First-principles data

1. LiNaSeO4 (I-4, #82): DFT (r2SCAN) Li quadrupolar coupling constant CQ (absolute value) 0.064 MHz, highest Li NQR frequency 0.032 MHz, principal EFG component Vzz at the Se site -0.71 ×10²¹ V/m², selenium electric field gradient (EFG) asymmetry parameter 0.00, principal EFG component Vzz at the O site 17.0 ×10²¹ V/m², oxygen electric field gradient (EFG) asymmetry parameter 0.05